lead dioxide (PbO2) (Pnnm), (001) slab, 8.5 Å thick
functional: r²SCAN
electron affinity χ: 6.55 eV

ordered Mg0.4Cd0.6Se (Cm)
functional: r²SCAN
cell parameter a: 14.21 Å
lattice constant b: 12.87 Å
lattice constant c: 10.48 Å

Cs4N6BrCl (Cmmm)
functional: r²SCAN
remark: doubtful
directional harmonic mean hole mass ⟨1/mh*⟩⁻¹: 3.012 m_e

LuSi2NbO8 (I-4), neutral lutetium-site vacancy (VLu), 60-atom simulation cell
functional: DFT-LDA
net spin magnetisation per cell: 3.003 Bohr magnetons
largest atomic spin magnetic moment: 0.270 Bohr magnetons

InGaPSb (P3m1), (11-20) slab, 6.3 Å thick
functional: GGA-PBEsol
valence band maximum below the vacuum level: 4.91 eV

In4GaP3Sb2 (F222), tin-for-antimony substitution (SnSb), substituted fraction x = 1/6
functional: GGA-PBEsol
ΔE_sub: 0.62 eV

lead cadmium tin telluride (Pb2CdSnTe4) (P4mm), (110) slab, 15.8 Å thick
functional: HSE
remark: doubtful
electron affinity χ: 4.10 eV

scandium copper germanide (ScCuGe) (P-62m), (10-10) slab, 5.6 Å thick
functional: r2SCAN+SOC
N(E) within ~0.2 eV of EF: 0.395 states/eV per atom

Heusler MnCo2Si (Fm-3m), Cd substituting for Mn, 12.5% Cd
functional: PBEsol+DMFT
largest screened d-shell local moment in the paramagnetic phase: 3.321 Bohr magnetons
largest instantaneous d-shell magnetic moment: 3.520 Bohr magnetons

hafnium tungsten nitride (HfWN2) (P-6)
functional: DFT-LDA
N(E) within ~0.4 eV of EF: 0.169 states/eV per atom

Fe-Ni compound Fe3Ni2 (Pmna)
functional: PBEsol+SOC
N(E) within ~0.2 eV of EF: 0.953 states/eV per atom
largest atomic spin magnetic moment: 2.531 Bohr magnetons
largest absolute orbital contribution to an atom's magnetic moment: 0.046 Bohr magnetons
expt.: Fe0.6Ni0.4 (alloy, Fm-3m): ordered moment 2.44 μB (polycrystal, for Fe, 298 K, disordered, neutron scattering)

hafnium tantalum tungsten carbide (HfTa3WC5) (I4mm), (110) slab, 4.5 Å thick
functional: r²SCAN
work function φ: 3.31 eV

manganese rhodium aluminum silicide (Mn4Rh8AlSi3) (Pm-3m)
functional: SevenNet-0 (machine-learned potential)
ΔEf: -0.60 eV per atom

Al3NP2 (P3m1), neutral phosphorus-site vacancy (VP) (site 1 of 4), 48-atom simulation cell
functional: r²SCAN
remark: doubtful: the moment doesn't fit the electron count, so bands are partly filled on this k-mesh
net spin magnetisation per cell: 0.501 Bohr magnetons
largest atomic spin magnetic moment: 0.027 Bohr magnetons

Rb2TiBr4I2 (C2/m)
functional: DFT-LDA
average volume per atom: 31.8 Å³ per atom

Y5Bi4Te (I4/m), (110) surface, 13.9 Å film
functional: r²SCAN
surface energy per unit area: 0.85 J/m2

Sc-Rh-Pd-In compound Sc4RhPd2In (R-3m), zinc-for-palladium substitution (ZnPd), substituted fraction x = 1/8
functional: GGA-PBEsol
N(E) within ~0.4 eV of EF: 0.670 states/eV per atom

ordered Sc0.5In0.5N (Pmc21), (010) slab, 12.2 Å thick
functional: HSE
valence band maximum below the vacuum level: 5.72 eV

MgCdHgTe3 (Cm)
functional: HSE
calculated lowest direct bandgap: 1.471 eV

SrCuMnSe3 (P21/m)
functional: GGA-PBEsol
N(E) within ~0.4 eV of EF: 0.395 states/eV per atom
spin polarisation in the vicinity of the Fermi level: 76.61 %
largest atomic spin magnetic moment: 3.695 Bohr magnetons

CaCu2GeSe4 (I-42m), (100) surface, 6.1 Å film
functional: HSE
average nearest-neighbour interatomic distance: 2.425 Å
slab thickness between the outermost nuclei: 5.725 Å
shortest interatomic distance d_min: 2.357 Å

ordered In0.5Ga0.5Se (C2/m), freestanding sheet, 2 ML
functional: PBEsol+D3
directional harmonic mean hole mass ⟨1/mh*⟩⁻¹: 3.409 m_e

Co-Pd-Ni compound Co3Pd3Ni (R3m), (11-20) slab, 6.5 Å thick
functional: r²SCAN
calculated E_gap: 0.00 eV

Y2PdGe2 (P4/mbm), (100) surface, 10.1 Å film
functional: optB88-vdW
remark: doubtful: it includes the strain energy of another functional's geometry
surface energy per unit area: 1.30 J/m2

TiNbAlC (P-3m1)
functional: r²SCAN
cell parameter a: 3.080 Å
lattice constant c: 13.86 Å

scandium thallium bismuth sulfide (ScTl2BiS4) (P2/m), neutral hydrogen interstitial (H(i)), 32-atom simulation cell
functional: r²SCAN
greatest distance moved by any host atom: 0.318 Å

ordered Ta0.5Nb0.5Te4 (P422)
functional: GGA-PBEsol
average volume per atom: 28.4 Å³ per atom

cadmium oxide (CdO) (Pm-3n), neutral cadmium-site vacancy (VCd), 24-atom simulation cell
functional: r²SCAN
calculated width of the largest electronic gap close to EF: 0.619 eV
calculated E_gap (HOMO-LUMO): 0.000 eV
expt.: undoped CdO (Fm-3m): optical gap 2.2 eV

HfTaSe2Te2 (P2/m), bismuth-for-hafnium substitution (BiHf), substituted fraction x = 1/4
functional: r²SCAN
N(E) within ~0.4 eV of EF: 0.383 states/eV per atom

ordered Ba0.5Ca0.5F (R-3m), (10-10) slab, 7.5 Å thick
functional: r²SCAN
work function φ: 2.46 eV

hP12-WB2 (P63/mmc), Ga substituting for W, 1 in 16
functional: SOGGA11
remark: doubtful: it includes the strain energy of another functional's geometry
ΔE_sub: 2.67 eV

chalcopyrite cadmium silicon arsenide (I-42d)
functional: HSE
cell parameter a: 5.918 Å
lattice constant c: 10.96 Å
expt.: a = 5.884, c = 10.882 Å (chalcopyrite, 298 K)